{"formula": "P4/mmm PdHg(101) on P-4m2 HgCdTe2(100) [zincblende (110)]", "xc": "r2SCAN+rVV10", "shortest interatomic distance across the interface [Å]": 2.65, "interfacial dipole [eV]": 0.09}
{"formula": "Cu(001) on Y2SiO5(−111) (X2 oxyorthosilicate structure)", "xc": "r2SCAN+rVV10", "remark": "this method failed a lab check: a work of adhesion's change between two substrates", "interface separation energy [J/m²]": 1.06, "work of adhesion (lesser of the work of separation and twice the metal surface energy) [J/m²]": 1.06, "equilibrium wetting angle θeq [degrees]": 119}
{"formula": "Ta(110)–CaO(001) (rock salt type) interface", "xc": "r2SCAN+rVV10", "separation between the metal and substrate slabs [Å]": 2.50}
{"formula": "1L-PtTeSe/1L-MoTeS", "xc": "r2SCAN+rVV10", "interfacial binding energy (Eb) [meV Å⁻²]": 16.50, "separation between the two sheets [Å]": 3.313, "interfacial dipole [eV]": -0.04}
{"formula": "a-Be0.8In0.2O1.1/GaN interface", "xc": "r²SCAN", "remark": "a learned potential made the glass", "density of the insulating layer [g/cc]": 3.836, "ε∞ of the gate dielectric": 3.120}
{"formula": "Pm-3n Nb3Te(100) on P43212 ZnP2(001)", "xc": "r2SCAN+rVV10", "shortest interatomic distance across the interface [Å]": 2.47, "interfacial dipole [eV]": -0.55}
{"formula": "P-3m1 CaCd2As2(10-11) on a R-3m KDyS2(10-14) substrate", "xc": "r2SCAN+rVV10 with HSE06 band edges", "remark": "4f levels left out", "VBO (CaCd2As2 − KDyS2) [eV]": 1.94, "CBO (CaCd2As2 − KDyS2) [eV]": -0.31}
{"formula": "F-43m ErAuSn(100) on a P41212 TeO2(101) substrate", "xc": "r2SCAN+rVV10 with HSE06 band edges", "remark": "4f levels left out", "VBO (ErAuSn − TeO2) [eV]": 2.41, "CBO (ErAuSn − TeO2) [eV]": -1.69}